First-principles data

r2SCAN+D3(BJ) gives a neutral Li interstitial in HfVO4 (space group P2/c) (24-atom cell, from the pure elements) (remark: doubtful: it includes the strain energy of another functional's geometry) a formation energy of -0.70 eV.

PET-OMAD-S (machine-learned potential) predicts that a neutral V$_\text{Y}$ center in Cu1 Si1 Y1 (space group P6$_{3}$/mmc) (24-atom cell, chemical potentials of the pure elements) has a formation energy of 4.48 eV.

r²SCAN gives a neutral Ag$_\text{Pd}$ center in Ag1 O3 Pd1 (space group Cmmm) (30-atom cell, chemical potentials of the pure elements) a formation energy of 1.94 eV.

GGA-PBEsol gives a neutral V$_\text{Ti}$ center (site 2 of 2) in Nb2 Ru6 Ta1 Ti3 (space group P$\bar{3}$m1) (36-atom cell, chemical potentials of the pure elements) a formation energy of 1.97 eV.

r2SCAN+D4 predicts that a neutral V$_\text{In}$ center (site 1 of 2) in ordered In$_{0.5}$Al$_{0.5}$N (space group Pmn2$_{1}$) (32-atom cell, chemical potentials of the pure elements) has a formation energy of 6.09 eV.

HSE gives a neutral Al vacancy in In3AlSb4 (space group Pm) (32-atom cell, from the pure elements) (remark: doubtful: it includes the strain energy of another functional's geometry) a formation energy of 3.26 eV.

r2SCAN+D3(BJ)-ATM+SOC gives a neutral C$_\text{i}$ center in In5 Rh2 Zn1 (space group P4$_{2}$/m) (32-atom cell, chemical potentials of the pure elements) (remark: doubtful: it includes the strain energy of another functional's geometry) a formation energy of 3.14 eV.

GGA-PBEsol predicts that a neutral Cl vacancy in a sheet of CoCl3 (32-atom cell, Cl-rich) has a formation energy of 1.98 eV.

r²SCAN predicts that a neutral Zr$_\text{Hf}$ center (site 3 of 3) in ordered Hf$_{0.75}$Zr$_{0.25}$O$_{2}$ (space group Pm) (48-atom cell, chemical potentials of the pure elements) (remark: doubtful) has a formation energy of 0.08 eV.

r²SCAN gives a neutral V$_\text{Ca}$ center in Al1 Ca1 Si1 Zn2 (space group I$\bar{4}$m2) (25-atom cell, chemical potentials of the pure elements) a formation energy of 2.93 eV.

SevenNet-l3i5+D3(BJ) (machine-learned potential) predicts that a neutral Ge$_\text{Si}$ center in Ge1 O8 Si2 Sn1 (space group P$\bar{4}$) (24-atom cell, chemical potentials of the pure elements) has a formation energy of 3.46 eV.

GGA-PBEsol predicts that a neutral Pd$_\text{i}$ center in Lu1 Pd2 Si2 (space group I4/mmm) (25-atom cell, chemical potentials of the pure elements) has a formation energy of 1.41 eV.

HSE predicts that a neutral Bi$_\text{i}$ center in Bi2 Ni1 O6 (space group Pnnm) (36-atom cell, chemical potentials of the pure elements) (remark: doubtful: it includes the strain energy of another functional's geometry) has a formation energy of -2.44 eV.

GGA-PBEsol predicts that a neutral V$_\text{Zn}$ center (site 1 of 7) in Au3 Zn13 (space group Amm2) (32-atom supercell, Zn-rich conditions) (remark: doubtful) has a formation energy of 0.27 eV.

r2SCAN+D3(BJ) predicts that a neutral V$_\text{S}$ center in Hf1 S2 Se2 Ti1 (space group C2/m) (36-atom cell, chemical potentials of the pure elements) has a formation energy of 3.24 eV.

GGA-PBEsol gives a neutral V$_\text{Ta}$ center (site 3 of 3) in C8 Hf2 Mo3 Ta3 (space group P1) (32-atom cell, chemical potentials of the pure elements) a formation energy of 4.68 eV.

LDA predicts that a neutral Al$_\text{Sb}$ center (next to 4 Ga) in Al1 As2 Ga3 Sb2 (space group Pm) (32-atom cell, chemical potentials of the pure elements) (remark: doubtful: it includes the strain energy of another functional's geometry) has a formation energy of 1.54 eV.

BEEF-vdW gives a neutral Ga$_\text{P}$ center (site 1 of 5) in Ga6 P5 Sb1 (space group P3m1) (48-atom cell, chemical potentials of the pure elements) (remark: doubtful: it includes the strain energy of another functional's geometry) a formation energy of 1.41 eV.

GGA-PBEsol gives a neutral V$_\text{Ge}$ center (site 2 of 2) in Ge1 Hf2 (space group P$\bar{6}$2m) (27-atom supercell, Ge-rich conditions) a formation energy of 4.07 eV.

HSE predicts that a neutral V$_\text{S}$ center (site 2 of 3) in S3 Se2 Te1 Zn6 (space group P3m1) (36-atom cell, chemical potentials of the pure elements) (remark: doubtful: it includes the strain energy of another functional's geometry) has a formation energy of 3.85 eV.

HSE gives a neutral P vacancy (site 2 of 3) in InAl5P3As3 (space group P3m1) (36-atom cell, from the pure elements) (remark: doubtful: it includes the strain energy of another functional's geometry) a formation energy of 1.71 eV.

GGA-PBEsol predicts that a neutral Hf vacancy in HfTiN (space group P3m1) (27-atom cell, from the pure elements) has a formation energy of 3.63 eV.

r²SCAN gives a neutral Sb vacancy in Ba5Sb3 (space group P63/mcm) (32-atom cell, Sb-rich) a formation energy of 3.75 eV.

GGA-PBEsol predicts that a neutral V$_\text{Nb}$ center (next to 3 Nb, 1 Se and 5 Te) in Ga1 Nb4 Se2 Te6 (space group Imm2) (26-atom cell, chemical potentials of the pure elements) has a formation energy of 2.75 eV.